r2SCAN gives Zr<sub>5</sub>O<sub>2</sub>N (No. 15) a cell volume per atom of 15.0 A^3/atom. r2SCAN gives MgGa<sub>2</sub>GeN<sub>4</sub> (No. 31) a calculated density of 5.26 g/cm³, a ΔE vs. competing phases of 4 meV per atom and a crystal binding energy relative to isolated atoms of 4.49 eV atom⁻¹. r2SCAN+U gives LiPdCrO<sub>4</sub> (No. 74) a magnetization M of 0.14 μ_B/atom. Boltzmann equation in the hybrid HSE06 gives Ba<sub>3</sub>La(BO<sub>3</sub>)<sub>3</sub> (No. 148) (temperature: 300) a HSE06-BTE ⟨κ<sub>l</sub>⟩ at 300 K of 0.78 W/mK, a phonon thermal conductivity κ<sub>ph</sub> in the direction where it is lowest, from the Boltzmann equation with HSE06 at 300 K of 0.72 W/mK, a κ<sub>L</sub> anisotropy (max/min) at 300 K from the HSE06 phonon BTE of 1.23, a HSE06 mean relative line width of the phonon modes at 300 K from the Peierls-Boltzmann equation of 7.74 % and a wave-like tunneling fraction of κ<sub>L</sub> at 300 K from the Boltzmann transport equation with HSE06 of 49.37 %. HSE06 predicts that CuGa<sub>2</sub>AsSe<sub>2</sub> (No. 119) has a calculated bandgap of 0.89 eV. HSE06 predicts that zinc tin nitride (ZnSnN<sub>2</sub>) (No. 156) has a calculated min. direct gap of 2.05 eV, a calculated density of 7.27 g/cm³ and a ΔE vs. competing phases of 172 meV per atom. r2SCAN predicts that Zn<sub>6</sub>ScHfN<sub>6</sub> (No. 164) has a magnetization M of 0.00 μ_B/atom. r2SCAN+rVV10 predicts that Cs<sub>2</sub>BiSb (No. 4) has a G of 5 GPa and a Young's modulus of 13 GPa.